Relaxed structures from a DFT study of interstitial H at the Σ5 (210)[001] symmetric tilt grain boundary in diamond-cubic Si

They can include metastable forms and reference structures, such as a clean host or a free molecule. Learned potentials proposed many of the starting structures, and made any amorphous part.

A periodic cell (HSi144, charge +1), relaxed in r2SCAN:
145
Lattice="8.1664 6.0868 0 -8.1664 6.0868 0 0 0 29.2771" pbc="T T T"
Si -2.727 2.882 0.006
Si 2.718 2.883 0.008
Si -0.005 8.968 0.006
Si -0.917 4.262 0.766
Si 4.528 4.263 0.764
Si 1.806 10.348 0.763
Si -7.694 6.145 1.112
Si -2.25 6.145 1.123
Si 3.194 6.146 1.113
Si 1.745 1.858 1.867
Si -0.976 7.947 1.868
Si 4.467 7.946 1.867
Si 0.372 3.622 2.586
Si -2.35 9.71 2.584
Si 3.094 9.709 2.584
Si -3.674 5.493 2.96
Si 1.771 5.494 2.953
Si 7.215 5.495 2.952
Si -5.027 7.299 3.65
Si 0.418 7.299 3.65
Si 5.862 7.299 3.649
Si -0.991 3.032 4.369
Si -3.714 9.12 4.366
Si 1.731 9.12 4.367
Si -2.347 4.895 4.838
Si 3.098 4.897 4.831
Si 0.375 10.984 4.83
Si -6.412 6.694 5.471
Si -0.967 6.694 5.471
Si 4.478 6.694 5.471
Si -2.321 8.506 6.147
Si 3.124 8.506 6.148
Si 0.402 2.418 6.15
Si -3.699 4.284 6.675
Si 1.746 4.286 6.666
Si -0.977 10.373 6.665
Si -5.069 6.09 7.312
Si 0.378 6.09 7.312
Si 5.822 6.09 7.312
Si -0.977 1.805 7.96
Si -3.702 7.894 7.954
Si 1.744 7.894 7.956
Si -2.321 3.67 8.486
Si 3.122 3.674 8.476
Si 0.399 9.761 8.475
Si -6.416 5.486 9.152
Si -0.969 5.487 9.152
Si 4.475 5.487 9.152
Si 0.371 1.196 9.798
Si -2.352 7.283 9.789
Si 3.094 7.282 9.792
Si -3.717 3.055 10.268
Si 1.727 3.06 10.256
Si -1 9.149 10.252
Si -5.03 4.881 10.972
Si 0.413 4.881 10.973
Si 5.856 4.883 10.976
Si -3.68 6.687 11.667
Si 1.763 6.689 11.668
Si 7.21 6.685 11.68
Si 3.089 2.472 12.038
Si 0.357 8.555 12.035
Si -2.356 2.471 12.06
Si 1.733 10.316 12.742
Si -0.987 4.245 12.756
Si 4.461 4.236 12.757
Si -7.694 6.03 13.518
Si -2.261 6.044 13.509
Si 3.176 6.028 13.511
Si 1.808 1.828 13.862
Si -0.931 7.93 13.861
Si 4.515 7.91 13.886
Si 0.002 3.219 14.602
Si -2.736 9.311 14.623
Si 2.682 9.301 14.617
Si -1.754 1.801 15.359
Si -4.544 7.934 15.388
Si 0.882 7.914 15.387
Si 2.187 6.005 15.703
Si 7.715 5.998 15.749
Si -3.203 6.053 15.724
Si 0.947 4.204 16.485
Si -4.549 4.302 16.455
Si -1.764 10.313 16.494
Si 4.872 8.486 16.941
Si 2.346 2.47 17.22
Si -0.39 8.554 17.216
Si 3.58 6.617 17.552
Si -7.215 6.685 17.593
Si -1.813 6.701 17.588
Si -5.876 4.876 18.311
Si -0.421 4.922 18.257
Si 5.016 4.883 18.278
H -2.892 2.64 18.466
Si 3.696 3.068 19.01
Si 0.962 9.146 19.007
Si -1.582 3.132 19.228
Si -0.355 1.157 19.494
Si -3.111 7.295 19.483
Si 2.332 7.293 19.468
Si -4.484 5.496 20.127
Si 0.952 5.49 20.126
Si 6.378 5.486 20.123
Si 2.313 3.68 20.799
Si -0.418 9.766 20.797
Si -3.137 3.707 20.889
Si 0.976 1.813 21.338
Si -1.764 7.902 21.323
Si 3.688 7.893 21.319
Si -5.828 6.088 21.977
Si -0.387 6.106 21.972
Si 5.054 6.094 21.975
Si 3.682 4.292 22.617
Si 0.958 10.379 22.612
Si -1.739 4.31 22.672
Si -0.407 2.422 23.149
Si -3.136 8.513 23.137
Si 2.311 8.516 23.132
Si -4.487 6.702 23.82
Si 0.96 6.704 23.814
Si 6.399 6.699 23.816
Si -3.11 4.913 24.487
Si 2.337 4.904 24.456
Si -0.386 10.989 24.454
Si 0.986 3.039 24.928
Si -1.742 9.126 24.92
Si 3.704 9.126 24.919
Si -5.869 7.304 25.644
Si -0.425 7.307 25.639
Si 5.017 7.304 25.64
Si -7.225 5.499 26.334
Si 3.664 5.499 26.335
Si -1.776 5.506 26.354
Si -0.381 3.628 26.709
Si -3.104 9.714 26.704
Si 2.341 9.714 26.703
Si -1.753 1.862 27.422
Si -4.473 7.95 27.425
Si 0.971 7.95 27.422
Si 2.243 6.148 28.176
Si 7.687 6.147 28.175
Si -3.201 6.152 28.188
Si -4.534 4.264 28.523
Si 0.91 4.264 28.527
Si -1.813 10.35 28.523

A periodic cell (HSi144, charge +1), relaxed in r2SCAN:
145
Lattice="8.1664 6.0868 0 -8.1664 6.0868 0 0 0 29.2771" pbc="T T T"
Si -0.912 4.263 0.746
Si 4.532 4.262 0.747
Si 1.81 10.349 0.748
Si -7.689 6.147 1.094
Si -2.245 6.147 1.095
Si 3.201 6.148 1.089
Si 1.751 1.86 1.848
Si 4.474 7.948 1.847
Si -0.972 7.947 1.851
Si 0.382 3.626 2.565
Si -2.342 9.712 2.567
Si 3.103 9.712 2.567
Si -3.664 5.497 2.937
Si 1.781 5.499 2.929
Si 7.224 5.497 2.936
Si -5.018 7.302 3.63
Si 0.428 7.301 3.631
Si 5.872 7.303 3.628
Si -0.981 3.037 4.348
Si -3.705 9.123 4.35
Si 1.742 9.122 4.35
Si -2.336 4.9 4.815
Si 3.112 4.907 4.805
Si 0.387 10.987 4.813
Si -6.399 6.697 5.453
Si -0.953 6.695 5.456
Si 4.493 6.701 5.453
Si 0.416 2.425 6.127
Si -2.305 8.508 6.128
Si 3.136 8.509 6.132
Si 1.754 4.298 6.633
Si -3.684 4.288 6.652
Si -0.962 10.377 6.65
Si -5.054 6.09 7.294
Si 0.387 6.096 7.304
Si 5.844 6.1 7.293
Si -0.956 1.819 7.944
Si -3.681 7.89 7.936
Si 1.761 7.897 7.944
Si 3.158 3.69 8.42
Si -2.312 3.676 8.469
Si 0.41 9.759 8.462
Si -6.399 5.484 9.135
Si 4.496 5.5 9.13
Si -0.953 5.481 9.153
Si 0.4 1.199 9.779
Si -2.34 7.287 9.787
Si 3.107 7.285 9.783
Si 1.758 3.08 10.189
Si -3.7 3.059 10.254
Si -0.976 9.147 10.252
Si 5.885 4.896 10.948
Si -5.041 4.864 10.967
Si 0.436 4.877 10.981
Si -3.645 6.623 11.685
Si 1.784 6.686 11.663
Si 7.224 6.709 11.654
Si 3.287 2.53 11.869
Si 0.376 8.549 12.038
Si -2.354 2.474 12.051
H 1.909 2.557 12.735
Si -0.955 4.215 12.772
Si 4.52 4.296 12.778
Si 1.75 10.306 12.765
Si -7.748 5.982 13.506
Si -2.226 6.022 13.542
Si 3.174 6.048 13.525
Si -0.901 7.915 13.866
Si 4.52 7.924 13.871
Si 1.707 1.74 14.082
Si -2.693 9.316 14.619
Si 2.714 9.303 14.639
Si -0.068 3.224 14.706
Si -1.856 1.82 15.419
Si 0.906 7.923 15.399
Si -4.496 7.95 15.399
Si -3.198 6.032 15.748
Si 2.238 6.038 15.75
Si 7.669 6.035 15.751
Si -4.488 4.24 16.503
Si 0.964 4.249 16.528
Si -1.756 10.315 16.515
Si -3.126 2.474 17.24
Si 2.343 2.478 17.222
Si -0.379 8.554 17.224
Si -7.228 6.69 17.591
Si -1.787 6.691 17.598
Si 3.648 6.685 17.601
Si -5.877 4.884 18.289
Si -0.437 4.887 18.305
Si 5.011 4.885 18.291
Si -1.752 3.064 19.013
Si 3.703 3.061 19.012
Si 0.975 9.15 19.011
Si -0.392 1.202 19.471
Si -3.111 7.284 19.478
Si 2.326 7.284 19.48
Si -4.495 5.489 20.115
Si 0.947 5.491 20.125
Si 6.398 5.489 20.113
Si -3.142 3.677 20.796
Si 2.303 3.676 20.79
Si -0.417 9.764 20.793
Si 0.96 1.809 21.31
Si -1.76 7.897 21.314
Si 3.682 7.896 21.313
Si -5.838 6.093 21.957
Si -0.396 6.093 21.965
Si 5.052 6.093 21.955
Si -1.763 4.289 22.606
Si 3.685 4.288 22.599
Si 0.961 10.375 22.603
Si -0.417 2.422 23.121
Si -3.139 8.509 23.123
Si 2.306 8.508 23.124
Si -4.491 6.696 23.798
Si 0.953 6.697 23.802
Si 6.398 6.696 23.797
Si -3.112 4.9 24.442
Si 2.335 4.899 24.437
Si -0.388 10.986 24.439
Si 0.98 3.034 24.901
Si -1.742 9.122 24.903
Si 3.701 9.121 24.904
Si -5.873 7.301 25.622
Si -0.429 7.301 25.624
Si 5.017 7.301 25.621
Si -7.225 5.496 26.317
Si -1.781 5.496 26.318
Si 3.665 5.495 26.314
Si -0.381 3.624 26.686
Si -3.102 9.711 26.687
Si 2.341 9.711 26.688
Si -1.752 1.859 27.403
Si -4.474 7.946 27.403
Si 0.969 7.947 27.405
Si -3.2 6.147 28.159
Si 2.245 6.146 28.155
Si 7.688 6.146 28.158
Si -4.533 4.262 28.506
Si 0.912 4.262 28.505
Si -1.81 10.348 28.507
Si -2.722 2.883 29.263
Si 2.722 2.882 29.264
Si 0 8.968 29.267

A periodic cell (HSi144, charge +1), relaxed in r2SCAN:
145
Lattice="8.1664 6.0868 0 -8.1664 6.0868 0 0 0 29.2771" pbc="T T T"
Si -2.716 2.894 0.015
Si 2.728 2.894 0.016
Si 0.005 8.98 0.02
Si -0.909 4.278 0.773
Si 4.536 4.278 0.772
Si 1.813 10.364 0.776
Si -7.687 6.162 1.122
Si -2.244 6.162 1.125
Si 3.203 6.163 1.119
Si 1.751 1.878 1.877
Si -0.973 7.965 1.881
Si 4.474 7.965 1.877
Si 0.381 3.645 2.594
Si -2.343 9.733 2.594
Si 3.102 9.73 2.597
Si -3.667 5.517 2.966
Si 1.778 5.52 2.959
Si 7.223 5.518 2.963
Si -5.02 7.324 3.66
Si 0.425 7.323 3.663
Si 5.871 7.324 3.66
Si -0.984 3.061 4.377
Si -3.71 9.149 4.375
Si 1.737 9.146 4.38
Si -2.34 4.924 4.845
Si 3.104 4.931 4.838
Si 0.384 11.013 4.842
Si -6.404 6.725 5.484
Si -0.962 6.722 5.486
Si 4.486 6.725 5.484
Si 0.411 2.454 6.159
Si -2.312 8.541 6.152
Si 3.131 8.535 6.162
Si -3.693 4.317 6.682
Si 1.751 4.326 6.674
Si -0.969 10.407 6.678
Si -5.058 6.124 7.325
Si 0.378 6.125 7.333
Si 5.831 6.125 7.327
Si -0.972 1.848 7.967
Si -3.694 7.935 7.958
Si 1.752 7.925 7.972
Si -2.323 3.709 8.499
Si 3.138 3.724 8.477
Si 0.41 9.795 8.486
Si -6.408 5.523 9.163
Si -0.971 5.518 9.182
Si 4.493 5.53 9.176
Si 0.384 1.238 9.798
Si -2.337 7.345 9.789
Si 3.097 7.316 9.812
Si 1.719 3.119 10.238
Si -3.72 3.094 10.28
Si -0.971 9.193 10.28
Si -5.04 4.92 10.995
Si 0.421 4.929 11.01
Si 5.889 4.929 10.998
Si -3.679 6.723 11.663
Si 1.782 6.732 11.703
Si 7.227 6.751 11.676
Si 3.146 2.592 11.975
Si -2.374 2.495 12.071
Si 0.379 8.613 12.075
Si -0.997 4.249 12.758
Si 4.521 4.293 12.802
Si 1.76 10.383 12.811
Si -2.267 6.08 13.475
Si 3.182 6.053 13.544
Si -7.728 6.127 13.56
Si -5.977 7.645 13.749
Si -0.897 7.929 13.879
Si 4.502 7.936 13.889
Si -2.678 9.32 14.648
Si 2.705 9.318 14.668
Si -0.547 3.596 14.972
Si -4.414 7.889 15.431
Si 0.909 7.909 15.417
Si -1.924 1.778 15.48
H -1.469 4.653 15.575
Si -3.098 5.974 15.754
Si 2.248 6.025 15.766
Si 7.706 6.077 15.791
Si -4.465 4.233 16.53
Si -1.721 10.332 16.521
Si 1.057 4.181 16.556
Si 2.388 2.406 17.223
Si -0.361 8.557 17.245
Si -3.165 2.437 17.305
Si -7.212 6.674 17.637
Si -1.732 6.666 17.631
Si 3.626 6.653 17.653
Si -5.853 4.873 18.32
Si -0.371 4.856 18.329
Si 5.036 4.876 18.307
Si 3.742 3.034 19.011
Si -1.734 3.055 19.032
Si 0.996 9.137 19.035
Si -0.378 1.195 19.509
Si -3.074 7.261 19.503
Si 2.323 7.261 19.529
Si -4.473 5.48 20.145
Si 6.412 5.478 20.14
Si 0.962 5.464 20.176
Si -3.121 3.667 20.822
Si 2.337 3.652 20.802
Si -0.397 9.755 20.817
Si 0.981 1.8 21.34
Si -1.736 7.885 21.343
Si 3.698 7.887 21.342
Si -5.82 6.084 21.986
Si -0.382 6.079 22.005
Si 5.069 6.085 21.982
Si -1.754 4.28 22.64
Si 3.705 4.275 22.62
Si 0.977 10.369 22.629
Si -0.399 2.418 23.15
Si -3.117 8.5 23.15
Si 2.321 8.504 23.152
Si -4.477 6.694 23.828
Si 0.969 6.692 23.834
Si 6.413 6.692 23.824
Si -3.102 4.896 24.474
Si 2.351 4.893 24.459
Si -0.373 10.984 24.465
Si 0.992 3.035 24.932
Si -1.727 9.12 24.932
Si 3.71 9.12 24.936
Si -5.86 7.303 25.65
Si 5.03 7.302 25.648
Si -0.415 7.302 25.655
Si -7.215 5.5 26.344
Si -1.772 5.5 26.348
Si 3.676 5.497 26.339
Si -0.371 3.629 26.714
Si -3.091 9.714 26.714
Si 2.349 9.715 26.718
Si -1.745 1.867 27.432
Si -4.467 7.954 27.433
Si 0.976 7.954 27.437
Si -3.194 6.155 28.187
Si 2.254 6.154 28.18
Si 7.696 6.154 28.184
Si -4.528 4.272 28.535
Si 0.918 4.272 28.533
Si -1.804 10.358 28.534

A periodic cell (HSi144, charge +1), relaxed in r2SCAN:
145
Lattice="8.1664 6.0868 0 -8.1664 6.0868 0 0 0 29.2771" pbc="T T T"
Si -2.717 2.922 0.058
Si 2.728 2.922 0.057
Si 0.006 9.011 0.057
Si -0.908 4.303 0.816
Si 4.537 4.304 0.815
Si 1.815 10.391 0.817
Si -7.686 6.188 1.164
Si -2.242 6.187 1.165
Si 3.203 6.188 1.164
Si 1.754 1.901 1.918
Si -0.97 7.989 1.915
Si 4.475 7.988 1.919
Si 0.382 3.665 2.636
Si -2.341 9.753 2.634
Si 3.104 9.753 2.637
Si -3.663 5.538 3.006
Si 1.78 5.538 3.003
Si 7.225 5.538 3.004
Si -5.018 7.342 3.7
Si 0.427 7.345 3.695
Si 5.871 7.342 3.701
Si -0.982 3.077 4.418
Si -3.706 9.165 4.415
Si 1.739 9.164 4.418
Si -2.335 4.941 4.884
Si 3.107 4.942 4.881
Si 0.384 11.029 4.882
Si -6.401 6.737 5.523
Si -0.958 6.744 5.515
Si 4.487 6.738 5.523
Si 0.412 2.463 6.2
Si -2.313 8.553 6.196
Si 3.133 8.55 6.199
Si -3.691 4.33 6.718
Si 1.755 4.332 6.716
Si -0.967 10.418 6.718
Si 0.393 6.144 7.35
Si -5.058 6.133 7.365
Si 5.83 6.133 7.365
Si -0.966 1.847 8.008
Si -3.694 7.942 8.004
Si 1.76 7.943 8.014
Si -2.313 3.713 8.526
Si 3.131 3.723 8.528
Si 0.407 9.804 8.529
Si -6.401 5.523 9.207
Si -0.976 5.546 9.171
Si 4.489 5.531 9.211
Si 0.383 1.232 9.844
Si -2.349 7.338 9.842
Si 3.109 7.326 9.855
Si -3.697 3.11 10.321
Si 1.732 3.099 10.304
Si -0.983 9.191 10.314
Si -5.029 4.921 11.04
Si 0.434 4.949 10.97
Si 5.866 4.919 11.038
Si -3.695 6.747 11.712
Si 1.777 6.735 11.736
Si 7.247 6.704 11.733
Si -2.356 2.45 12.118
Si 3.088 2.54 12.1
Si 0.37 8.599 12.103
Si -1.12 4.367 12.628
Si 4.482 4.278 12.833
Si 1.754 10.349 12.828
Si -7.687 6.056 13.589
Si -2.304 6.132 13.579
Si 3.184 6.06 13.585
Si 1.85 1.829 13.928
H -0.074 4.361 13.89
Si -0.908 7.968 13.931
Si 4.501 7.956 13.936
Si -2.715 9.347 14.7
Si 2.706 9.339 14.707
Si 0.074 3.106 14.883
Si -1.862 1.846 15.464
Si 0.904 7.946 15.464
Si -4.514 7.958 15.471
Si -3.194 6.064 15.822
Si 2.252 6.07 15.812
Si 7.704 6.076 15.812
Si -4.482 4.27 16.569
Si -1.75 10.364 16.572
Si 1.019 4.274 16.659
Si -3.109 2.514 17.303
Si 2.382 2.483 17.316
Si -0.372 8.599 17.288
Si -7.216 6.72 17.672
Si -1.769 6.725 17.662
Si 3.665 6.718 17.666
Si -5.864 4.913 18.362
Si -0.425 4.923 18.39
Si 5.029 4.92 18.361
Si -1.738 3.094 19.085
Si 3.73 3.095 19.097
Si 0.985 9.182 19.078
Si -0.378 1.234 19.548
Si 2.342 7.321 19.547
Si -3.09 7.313 19.55
Si -4.481 5.522 20.186
Si 0.968 5.526 20.203
Si 6.409 5.524 20.187
Si -3.129 3.711 20.867
Si 2.322 3.71 20.868
Si -0.403 9.798 20.863
Si 0.975 1.845 21.384
Si -1.743 7.93 21.387
Si 3.694 7.93 21.384
Si -5.824 6.128 22.028
Si -0.378 6.129 22.04
Si 5.064 6.129 22.028
Si -1.749 4.324 22.675
Si 3.698 4.325 22.677
Si 0.974 10.412 22.673
Si -0.403 2.458 23.194
Si -3.125 8.544 23.194
Si 2.318 8.545 23.194
Si -4.479 6.733 23.869
Si 0.967 6.734 23.877
Si 6.409 6.733 23.869
Si -3.099 4.937 24.511
Si 2.347 4.936 24.513
Si -0.376 11.024 24.509
Si 0.991 3.073 24.974
Si -1.73 9.159 24.974
Si 3.713 9.16 24.974
Si -5.861 7.339 25.692
Si -0.418 7.34 25.696
Si 5.027 7.339 25.692
Si -7.215 5.535 26.387
Si -1.771 5.535 26.388
Si 3.675 5.535 26.389
Si -0.372 3.663 26.757
Si -3.093 9.75 26.757
Si 2.35 9.75 26.757
Si -1.744 1.9 27.474
Si -4.466 7.986 27.474
Si 0.979 7.987 27.476
Si -3.193 6.185 28.228
Si 2.252 6.186 28.228
Si 7.696 6.187 28.227
Si -4.527 4.302 28.576
Si 0.918 4.302 28.576
Si -1.804 10.39 28.575

A periodic cell (HSi144, charge +1), relaxed in r2SCAN:
145
Lattice="8.1664 6.0868 0 -8.1664 6.0868 0 0 0 29.2771" pbc="T T T"
Si -0.924 4.233 0.723
Si 4.52 4.232 0.722
Si 1.797 10.32 0.724
Si -7.702 6.117 1.07
Si -2.257 6.117 1.071
Si 3.187 6.116 1.07
Si 1.738 1.83 1.823
Si -0.983 7.917 1.825
Si 4.459 7.917 1.824
Si 0.368 3.594 2.541
Si -2.355 9.681 2.541
Si 3.089 9.682 2.543
Si -3.678 5.466 2.91
Si 1.767 5.466 2.91
Si 7.209 5.467 2.91
Si -5.032 7.27 3.604
Si 0.414 7.271 3.606
Si 5.856 7.272 3.605
Si -0.996 3.005 4.324
Si -3.717 9.09 4.323
Si 1.725 9.093 4.325
Si -2.349 4.87 4.787
Si 3.096 4.868 4.786
Si 0.369 10.958 4.787
Si -6.414 6.665 5.427
Si -0.968 6.665 5.429
Si 4.472 6.668 5.427
Si 0.399 2.389 6.104
Si -2.323 8.476 6.104
Si 3.121 8.481 6.105
Si -3.697 4.259 6.623
Si 1.745 4.256 6.621
Si -0.985 10.347 6.622
Si -5.069 6.058 7.267
Si 0.38 6.059 7.269
Si 5.817 6.067 7.268
Si -0.976 1.779 7.916
Si -3.698 7.856 7.913
Si 1.738 7.87 7.912
Si -2.319 3.647 8.433
Si 3.121 3.635 8.428
Si 0.395 9.738 8.429
Si -6.412 5.456 9.111
Si -0.956 5.454 9.114
Si 4.451 5.462 9.097
Si 3.088 7.263 9.749
Si 0.377 1.169 9.753
Si -2.349 7.244 9.75
Si -3.71 3.023 10.211
Si 1.738 3.034 10.217
Si -1.008 9.124 10.206
Si -5.039 4.823 10.931
Si 5.874 4.897 10.894
Si 0.414 4.847 10.954
Si -3.655 6.593 11.624
Si 1.71 6.711 11.606
Si 7.237 6.669 11.65
Si 3.087 2.344 11.975
Si -2.338 2.449 11.99
Si 0.323 8.57 12.015
Si 4.635 3.968 12.643
Si -0.974 4.206 12.74
Si 1.741 10.295 12.732
H 3.358 4.793 13.148
Si -7.691 6.008 13.503
Si -2.262 5.992 13.498
Si 2.992 6.281 13.6
Si 1.816 1.804 13.844
Si -0.926 7.877 13.847
Si 4.591 7.918 13.843
Si 0.005 3.19 14.599
Si 2.715 9.271 14.594
Si -2.725 9.246 14.661
Si -1.793 1.812 15.395
Si -4.551 7.878 15.381
Si 0.877 7.923 15.388
Si -3.207 5.998 15.717
Si 7.701 6.011 15.722
Si 2.186 6.046 15.825
Si -4.482 4.198 16.474
Si 0.946 4.195 16.486
Si -1.761 10.324 16.493
Si -3.101 2.45 17.205
Si 2.337 2.443 17.203
Si -0.407 8.55 17.214
Si -7.229 6.659 17.575
Si -1.792 6.659 17.566
Si 3.663 6.68 17.608
Si -5.876 4.851 18.262
Si -0.439 4.857 18.272
Si 5.002 4.86 18.277
Si -1.749 3.037 18.995
Si 3.694 3.033 18.989
Si 0.968 9.128 18.992
Si -3.115 7.257 19.45
Si -0.393 1.17 19.452
Si 2.322 7.267 19.472
Si -4.496 5.459 20.088
Si 0.947 5.461 20.094
Si 6.391 5.464 20.097
Si -3.144 3.65 20.775
Si 2.301 3.648 20.77
Si -0.424 9.738 20.774
Si 0.956 1.781 21.289
Si -1.766 7.868 21.288
Si 3.678 7.873 21.302
Si -5.842 6.064 21.931
Si -0.398 6.065 21.935
Si 5.044 6.066 21.938
Si -1.765 4.262 22.582
Si 3.678 4.26 22.58
Si 0.956 10.349 22.582
Si -0.422 2.393 23.099
Si -3.144 8.48 23.098
Si 2.298 8.483 23.108
Si -4.497 6.667 23.773
Si 0.947 6.668 23.777
Si 6.391 6.669 23.778
Si -3.117 4.872 24.417
Si 2.327 4.871 24.416
Si -0.395 10.959 24.417
Si 0.973 3.006 24.88
Si -1.749 9.093 24.879
Si 3.695 9.095 24.885
Si -5.88 7.272 25.597
Si -0.436 7.272 25.599
Si 5.008 7.273 25.6
Si -7.233 5.468 26.295
Si -1.789 5.468 26.295
Si 3.656 5.467 26.294
Si -0.39 3.595 26.663
Si -3.111 9.682 26.662
Si 2.332 9.683 26.666
Si -1.762 1.831 27.381
Si -4.483 7.917 27.379
Si 0.961 7.918 27.381
Si -3.21 6.118 28.135
Si 2.234 6.117 28.134
Si 7.678 6.117 28.134
Si -4.543 4.234 28.485
Si 0.901 4.233 28.482
Si -1.821 10.319 28.482
Si -2.734 2.853 29.242
Si 2.711 2.852 29.24
Si -0.011 8.939 29.241

A periodic cell (HSi144, charge +1), relaxed in r2SCAN:
145
Lattice="8.1664 6.0868 0 -8.1664 6.0868 0 0 0 29.2771" pbc="T T T"
Si -0.916 4.273 0.749
Si 1.808 10.358 0.75
Si 4.53 4.271 0.751
Si -7.693 6.154 1.098
Si -2.249 6.156 1.098
Si 3.195 6.155 1.098
Si 4.466 7.957 1.849
Si 1.745 1.869 1.851
Si -0.976 7.956 1.852
Si 0.374 3.635 2.565
Si -2.348 9.72 2.57
Si 3.096 9.72 2.569
Si -3.674 5.507 2.935
Si 1.772 5.506 2.937
Si 7.217 5.506 2.937
Si -5.027 7.311 3.632
Si 0.418 7.31 3.634
Si 5.86 7.309 3.628
Si -0.998 3.047 4.338
Si -3.714 9.131 4.351
Si 1.731 9.132 4.351
Si -2.348 4.912 4.812
Si 3.098 4.908 4.814
Si 0.376 10.996 4.815
Si 4.476 6.708 5.45
Si -6.411 6.706 5.454
Si -0.967 6.707 5.455
Si 0.398 2.436 6.111
Si -2.322 8.518 6.133
Si 3.123 8.519 6.132
Si -3.699 4.301 6.646
Si 1.738 4.298 6.643
Si -0.978 10.385 6.648
Si -5.063 6.105 7.295
Si 0.375 6.102 7.296
Si 5.819 6.101 7.29
Si -0.991 1.834 7.913
Si -3.694 7.905 7.947
Si 1.743 7.906 7.939
Si -2.327 3.698 8.461
Si 3.109 3.677 8.452
Si 0.397 9.772 8.458
Si -6.412 5.492 9.131
Si -0.962 5.498 9.142
Si 4.445 5.5 9.11
Si 0.409 1.238 9.719
Si -2.344 7.291 9.784
Si 3.082 7.299 9.784
Si -3.748 3.096 10.225
Si -0.982 9.153 10.245
Si 1.745 3.09 10.265
Si 5.798 4.844 10.931
Si -5.035 4.92 10.965
Si 0.413 4.899 10.975
Si 7.015 6.788 11.376
Si -3.649 6.691 11.676
Si 1.771 6.702 11.673
Si 3.114 2.466 12.04
Si -2.414 2.554 12.04
Si 0.352 8.563 12.052
Si -0.96 4.249 12.773
Si 4.465 4.244 12.779
H 7.697 6.386 12.808
Si 1.797 10.27 12.76
Si -2.245 6.044 13.536
Si 3.18 6.039 13.524
Si -7.412 5.945 13.843
Si 1.865 1.888 13.906
Si -0.907 7.927 13.887
Si 4.553 7.893 13.882
Si 0.007 3.215 14.638
Si -2.695 9.33 14.642
Si 2.751 9.276 14.656
Si -1.782 1.819 15.399
Si 0.918 7.919 15.406
Si -4.493 7.957 15.433
Si -3.185 6.048 15.756
Si 2.254 6.035 15.753
Si 7.713 6.039 15.888
Si -4.454 4.243 16.512
Si 0.975 4.237 16.51
Si -1.742 10.309 16.541
Si -3.079 2.469 17.221
Si 2.36 2.49 17.245
Si -0.36 8.55 17.239
Si -1.768 6.686 17.606
Si 3.676 6.69 17.597
Si -7.182 6.704 17.676
Si -5.842 4.874 18.312
Si -0.415 4.882 18.299
Si 5.027 4.889 18.312
Si -1.729 3.062 19.017
Si 3.717 3.071 19.033
Si 0.996 9.148 19.024
Si -0.374 1.209 19.52
Si -3.094 7.289 19.485
Si 2.353 7.285 19.482
Si -4.467 5.489 20.133
Si 0.969 5.491 20.122
Si 6.413 5.491 20.134
Si -3.118 3.675 20.803
Si 2.32 3.683 20.81
Si -0.399 9.765 20.803
Si 0.981 1.818 21.344
Si -1.745 7.899 21.322
Si 3.7 7.898 21.321
Si -5.82 6.094 21.97
Si -0.377 6.096 21.964
Si 5.066 6.096 21.971
Si -1.743 4.292 22.612
Si 3.698 4.294 22.617
Si 0.976 10.379 22.613
Si -0.403 2.428 23.145
Si -3.125 8.512 23.131
Si 2.32 8.511 23.129
Si -4.477 6.7 23.81
Si 0.965 6.701 23.806
Si 6.41 6.701 23.811
Si -3.098 4.903 24.446
Si 2.345 4.906 24.45
Si -0.377 10.99 24.447
Si 0.992 3.042 24.919
Si -1.732 9.127 24.911
Si 3.712 9.127 24.91
Si -5.863 7.306 25.63
Si -0.42 7.306 25.627
Si 5.024 7.306 25.631
Si -7.217 5.502 26.324
Si -1.773 5.502 26.324
Si 3.671 5.503 26.326
Si -0.375 3.631 26.697
Si -3.097 9.717 26.692
Si 2.347 9.717 26.691
Si -1.748 1.867 27.411
Si -4.47 7.954 27.411
Si 0.974 7.954 27.409
Si -3.197 6.154 28.162
Si 2.247 6.154 28.162
Si 7.691 6.153 28.162
Si -4.532 4.27 28.511
Si 0.913 4.271 28.514
Si -1.81 10.357 28.512
Si -2.723 2.89 29.269
Si 2.722 2.89 29.27
Si 0 8.976 29.269
